{"compound": "LiF(100) facet", "system": "ligand transfer F* + SiF2Cl2 → Cl* + SiF3Cl, which hands Cl to a top Li atom (originally bonded to 5 F), 1.18 nm² slab cell", "method": "r2SCAN+rVV10", "equilibrium length of the newly formed Cl-Li bond in the optimized product structure [Å]": 2.37}